Computed values

* reaction Rh(MeCp)(chd)(g) + 12 HCOOH(g) → Rh(s) + 24 CO(g) + 39/2 H2(g), chd: 1,3-cyclohexadiene: CCSD(T) with measured sublimation enthalpies reaction enthalpy at 298 K 16.90 eV